Computed values

- rhombohedral SrMgS2 (R-3m, No. 166), -1% uniaxial strain along [11-20]: DFT (PBE) total energy per atom referenced to zero strain 0.580 meV atom⁻¹, tension-positive uniaxial stress -0.786 GPa
- trigonal InGaAlSb3 (P3m1, No. 156), +3.6% uniaxial strain along [11-20], other dimensions held: DFT (PBE) total energy per atom referenced to zero strain 9.678 meV atom⁻¹, tension-positive uniaxial stress 2.575 GPa
- monoclinic GaAlO3 (Cm, No. 8), -0.8% biaxial strain in the (001) plane: PET-MAD-S 1.6 (machine-learned potential) total energy per atom referenced to zero strain 1.510 meV atom⁻¹, average of the two in-plane principal stresses (tension taken as positive) -3.107 GPa
- orthorhombic ZrTiO4 (Pmn2_1, No. 31), +3% uniaxial strain along [100], other dimensions held: PET-MAD-S 1.6 (machine-learned potential) total energy per atom referenced to zero strain 10.97 meV atom⁻¹, tension-positive uniaxial stress 5.985 GPa
- tetragonal SnSi5Ge6 (P-4m2, No. 115), +3.38% shear strain between [110] and [001]: PET-OMAD-S (machine-learned potential) total energy per atom referenced to zero strain 3.601 meV atom⁻¹, shear stress component 1.575 GPa
- hexagonal WPb2 (P6_222, No. 180), +2% biaxial strain in the (0001) plane: EAM (force field) total energy per atom referenced to zero strain 11.26 meV atom⁻¹, average of the two in-plane principal stresses (tension taken as positive) 3.345 GPa
- hexagonal MoSiC2 (P6_3mc, No. 186), +1% biaxial strain in the (0001) plane: SevenNet-l3i5 (machine-learned potential) total energy per atom referenced to zero strain 3.062 meV atom⁻¹, average of the two in-plane principal stresses (tension taken as positive) 4.181 GPa
- MoSi4C5 (P3m1), +0.8% uniaxial strain along [11-20]: PET-OMAD-S (machine-learned potential) total energy per atom referenced to zero strain 0.780 meV atom⁻¹, tension-positive uniaxial stress 2.795 GPa
- tetragonal GaAl4P5 (I-4m2, No. 119), +1% biaxial strain in the (001) plane: DFT (PBE) total energy per atom referenced to zero strain 1.599 meV atom⁻¹, average of the two in-plane principal stresses (tension taken as positive) 1.250 GPa
- tetragonal Cu2ZnSnS4 (I-42m, No. 121), +0.8% biaxial strain in the (100) plane: MACE-MPA-0 (machine-learned potential) total energy per atom referenced to zero strain 0.496 meV atom⁻¹, average of the two in-plane principal stresses (tension taken as positive) 0.484 GPa
- rhombohedral SiC (R-3m, No. 166), +1.6% uniaxial strain along [11-20], other dimensions held: SevenNet-l3i5 (machine-learned potential) total energy per atom referenced to zero strain 3.394 meV atom⁻¹, tension-positive uniaxial stress 5.967 GPa
- tetragonal Ba2ZrTiO6 (P4/mmm, No. 123), +1.5% biaxial strain in the (001) plane: DFT (PBE) total energy per atom referenced to zero strain 5.829 meV atom⁻¹, average of the two in-plane principal stresses (tension taken as positive) 4.504 GPa